## β-N4Si3, (Si_N + V_N) complex, charge -1, spin 1/2, on the N site with 3 Si at a mean 1.74 Å and the N site with 3 Si at a mean 1.74 Å, about C1 symmetry
DD-PBE0 on HSE06 geometries results
remark: this charge is never the stable one
net spin magnetization summed over all N sites: 0.24 electrons
net spin magnetization summed over all Si sites: 0.76 electrons